First-principles data

- ThAgAsO [P4/nmm]: DFT-r2SCAN mean atomic volume 18 Å3/atom
- CsKPbBr4 [I4mm, No. 107]: r2SCAN+rVV10 shifted to the HSE06 gap energy at which direct absorption first reaches 1 per micrometre 2.87 eV, calculated absorption onset relative to the band gap 0.00 eV, energy at which direct absorption first reaches 10 per micrometre 3.37 eV, α_direct at λ = 589 nm 0.00 per μm, ideal solar cell efficiency for a 0.5 μm thick absorber with direct absorption only 6.1 %
- 6R-CaSi2 [R-3m]: DFT-r2SCAN real dielectric function ε1(633 nm) 15, optical dielectric constant (imaginary part, 633 nm) 10
- C13H11ClN2O2 [P-1, No. 2]: r2SCAN+rVV10 electron DOS effective mass 10 m₀, effective conduction band density of states (300 K) 7.9e+20 cm^-3, spacing of the two lowest CBs 0.02 eV, valence-band hole effective mass 2.3 m₀, mh* (DOS) 3.7 m₀, effective density of states in the valence band at 300 K 1.8e+20 cm^-3
- BaZn9Al2 [I41/amd]: DFT-r2SCAN spectral reflectance R(λ) at 450 nm 73 %, spectral reflectance R(λ) at 550 nm 73 %, spectral reflectance R(λ) at 633 nm 73 %, spectral reflectance R(λ) at 650 nm 73 %
- CaMgZnGa [F-43m, No. 216]: DFT-r2SCAN Fermi-level density of states 0.25 per eV per atom
- RbK3I4 [P2/c, No. 13]: r2SCAN+rVV10 average Rb Bader charge 0.82 e, average K Bader charge 0.83 e, average I Bader charge -0.83 e
- Ba2TaAs3 [Cmcm]: r2SCAN+rVV10 distance between the nearest tantalum and arsenic atoms 2.46 Å, distance between the nearest barium and arsenic atoms 3.31 Å
- Ca3InO [Pm-3m, No. 221]: DFT-r2SCAN interband ε2 at 0.5 eV 2.7, interband ε2 at 0.75 eV 1.4, interband ε2 at 1 eV 0.96, interband ε2 at 1.25 eV 1.0, interband ε2 at 1.5 eV 1.8, interband ε2 at 2 eV 5.0
- Cs2Zn3SiAs4 [C222, No. 21]: r2SCAN+rVV10 electron effective mass along the c axis 0.17 m₀, electron effective mass along a 0.18 m₀, effective electron mass in the b direction 6.1 m₀
- Zr3RhPd2Zn3 [P-62m, No. 189]: DFT-r2SCAN enthalpy of formation -0.6 eV/atom
- Sc6Ir5Au [Cmmm, No. 65]: DFT-r2SCAN distance between the nearest scandium and iridium atoms 2.78 Å, distance between the nearest scandium and gold atoms 2.83 Å